Simulation summary

rigid-ion Morse (force field) run on TiSn₂O₆ (P3̄1m, no. 162) finished: bulk modulus K = 206 GPa